Calculations on rhombohedral FeMn₃S₆(112̄6) [R3̄] with r²SCAN+rVV10 yield a work function φ of 5.44 eV. Calculations on the neutral point defect V_S in monoclinic Mg₄SiS₆ [Cc] with DFT-r2SCAN yield a vacancy-induced change in total magnetic moment of 0.00 Bohr magnetons. With DFT-r2SCAN, we obtain for orthorhombic VCu₂RbS₄ [Ama2] (remark: another defect is cheaper) a lowest formation energy of an AB + BA antisite defect pair of 2.47 eV. Calculations on Cd(SH)Br [Pmn21] with r²SCAN+rVV10 yield a G of 13 GPa and an E-modulus of 36 GPa. Calculations on monoclinic Ba₃HoCr₄P₈O₃₂ [C2] with r²SCAN+U (remark: 4f moments left out; the magnetic order is undecided) yield a largest atomic magnetic moment of 2.29 Bohr magnetons, a magnetization of 0.17 T and an energy advantage of parallel spin alignment over the best alternative arrangement of 0.0 meV per magnetic atom. With DFT-HSE06, we obtain for orthorhombic SnZn₂SiN₄ [Pmn2₁] a theoretical band gap of 2.59 eV. Calculations on a neutral Ga vacancy in La2GaP [Cmcm] (Ga-rich) with DFT-r2SCAN yield a formation enthalpy of 1.92 eV. Calculations on trigonal ThPdTe₂ [P3m1] with r²SCAN+rVV10 yield a net magnetic moment μ of 0.00 Bohr magnetons per atom. With r²SCAN+rVV10, we obtain for monoclinic HfCu₂Se₃(100) [C2/m] a surface energy of 0.47 J/m2. Calculations on ZnIn2As2Se [Imm2] with DFT-r2SCAN yield an E_f of -0.51 eV per atom. With r²SCAN+rVV10, we obtain for the (102) surface of Pb24O23Se [Amm2] a surface energy of 0.30 J/m2. With r²SCAN+rVV10, we obtain for hexagonal Pt₆CaKB₂(0001) [P6/mmm] a work function φ of 3.10 eV. Calculations on cubic TlAgY₂(111) [Fm3̄m] with DFT-r2SCAN yield a surface energy of 1.06 J/m2. With DFT-r2SCAN, we obtain for LaYIn6 [P4/mmm] a G of 29 GPa and an E-modulus of 75 GPa. Calculations on tetragonal Ni₄YGe₂ [P4₂/mnm] with DFT-r2SCAN yield an E_f of -0.51 eV per atom. Calculations on monoclinic W₁₈CrZn₁₇N₃₆ [C2/m] with DFT-r2SCAN (remark: the magnetic order is undecided) yield a largest atomic magnetic moment of 3.05 Bohr magnetons, a magnetization of 0.07 T and an energy advantage of parallel spin alignment over the best alternative arrangement of 0.0 meV per magnetic atom.